According to DFT-r2SCAN, Li-site Pd in LiLa2FeO6 (R-3) (1 out of 4) (remark: not the ground state) has an a-axis lattice constant of 5.532 Å, a unit cell dimension c of 13.22 Å, an average bond length at the dopant site (6 nearest neighbors) of 1.987 Å and a change in average atomic volume of 4.207 %.
At the r2SCAN+D3(BJ)-ATM level, the (100) face of ScCuB (Cmcm) (6.8-Å-thick slab) shows a surface energy per unit area of 2.58 J/m2.
At the DFT-HSE06 level, a neutral Yb-on-Cd antisite defect in YbCu4Cd (F-43m) (24-atom supercell, elemental reference states) (remark: doubtful: it includes the strain energy of another functional's geometry) shows an E_f of 0.81 eV.
According to HSE12s, the (001) face of Zr4NbC4 (I4/m) (9.3-Å-thick slab) (remark: doubtful: it includes the strain energy of another functional's geometry) has a surface energy per unit area of 1.75 J/m2.
According to DFT-HSE06, Zn-site Hg (6-fold site) in TaZn2 (P6_3/mmc) (1 out of 24) has an electronic density of states near the Fermi level (within about 0.4 eV) of 0.420 states/eV per atom.
According to DFT-r2SCAN, Li substituting for Al (site 2 of 3) in MoAl5 (P6322) (10% Li) has an electronic density of states near the Fermi level (within about 0.4 eV) of 0.482 states/eV per atom.
At the rev-vdW-DF2 level, Ga-site Zr in spinel ZnGa2O4 (Fd-3m) (1 out of 8) (remark: doubtful: it includes the strain energy of another functional's geometry) shows a substitution energy of -2.22 eV.
According to AM05, SrSnSe2 (Cm) has a theoretical band gap of 0.60 eV.
According to PET-OMat-S (machine-learned potential), Mg-site Ca in zincblende MgSe (1 out of 27) has a substitution energy of -0.81 eV.
At the DFT-r2SCAN level, the (0001) face of TaIr3 (R-3m) (4.5-Å-thick slab) shows an electron work function of 4.87 eV.
At the PBEsol+D3(BJ) level, the (100) face of PbO2 (Pnma) (16.3-Å-thick slab) shows a theoretical band gap of 0.00 eV. When bulk PbO2 (β, P42/mnm) is measured, the optical gap is 1.7 eV.
According to DFT-r2SCAN, Zn2VFe3O8 (R-3m) (remark: doubtful: the run may have ended in a false, metastable or unconverged electronic or spin state) has an electronic density of states near the Fermi level (within about 0.4 eV) of 0.408 states/eV per atom, a spin polarization P close to the Fermi level of -42.44 % and a highest spin moment of any atom of 3.920 μB.
At the r2SCAN+SOC level, Sr7Pd2Ag2 (Imm2) shows an electronic density of states near the Fermi level (within about 0.4 eV) of 0.586 states/eV per atom.
According to DFT-r2SCAN, Ag3Hg2In3Te2Se6 (P1) has a mean Se–neighbor distance (4 nearest neighbors) of 2.657 Å.
At the PET-OMat-S (machine-learned potential) level, Pd5Zn6 (C2/m) shows a lowest q = 0 optical phonon frequency ν_opt (minus sign if imaginary) of 53.30 cm-1.
According to DFT-HSE06, the (001) surface of VOF (P41212) (4.6 Å film) has a valence band maximum below the vacuum level of 5.01 eV.
At the DFT-r2SCAN level, Mo3N2 (R-3c) shows an electronic density of states near the Fermi level (within about 0.2 eV) of 0.555 states/eV per atom.
At the DFT-HSE06 level, the (010) face of Ba3Ga2Ge2 (Immm) (7.5-Å-thick slab) shows an electron work function of 3.20 eV.
According to DFT-PBEsol, the (11-20) face of RbTlI2 (R3m) (12.3-Å-thick slab) has a surface energy per unit area of 0.15 J/m2.
At the DFT-r2SCAN level, the (010) face of AlNbO4 (P2_12_12) (9.9-Å-thick slab) shows a surface energy per unit area of 1.31 J/m2.
At the DFT-HSE06 level, the (10-10) face of Ga2AlAs3 (P31m) (12.0-Å-thick slab) shows a theoretical minimum direct band gap of 2.083 eV.
At the PBEsol+DMFT level, S-site Be (site 3 of 3) in TiS3 (P2_1/m) (1 out of 24) shows a largest screened d-shell local moment in the paramagnetic phase of 0.244 μB and an instantaneous d-shell moment (maximum over sites) of 1.488 μB.
At the LDA+U level, rhodochrosite (MnCO3) shows a highest spin moment of any atom of 4.506 μB. As measured, it has an ordered moment of 5 μB (calcite, for Mn).
At the DFT-HSE06 level, Zr6PtPd (I4/mmm) shows a theoretical band gap of 0.00 eV.
According to DFT-PBEsol, a neutral vacant Ga site (site 3 of 5) in Sc3ZrGa12 (P4/mmm) (calculated in a cell of 32 atoms) has an electronic density of states near the Fermi level (within about 0.4 eV) of 0.362 states/eV per atom.
According to DFT-r2SCAN, the (11-20) surface of CsCrSe2 (R-3m) (5.8 Å film) has a magnetic moment per atom of 0.75 μB per atom.
At the DFT-PBEsol level, Ge-site Ga (site 1 of 2) in SrMgRh2Ge2 (P4mm) (1 out of 8) shows an electronic density of states near the Fermi level (within about 0.4 eV) of 0.400 states/eV per atom.
According to PET-MAD-S 1.6 (machine-learned potential), a neutral vacant Hf site in HfTiC2 (P4/nmm) (32-atom supercell, elemental reference states) has an E_f of 9.14 eV.
According to rVV10, VSe2H (R3m) has a V/N of 15.6 Å^3/atom.
According to DFT-HSE06, the (100) face of BaPt2As2 (I4/mmm) (6.7-Å-thick slab) has an electron work function of 3.86 eV.
According to DFT-PBEsol, a neutral F vacancy (6-fold site) in Cs2HgF5 (P4/mmm) (32-atom cell) has an electronic density of states near the Fermi level (within about 0.4 eV) of 0.403 states/eV per atom.
According to DFT-HSE06, the (001) surface of VCr2Pt8 (Immm) (11.5 Å film) has a magnetic moment per atom of 0.74 μB per atom.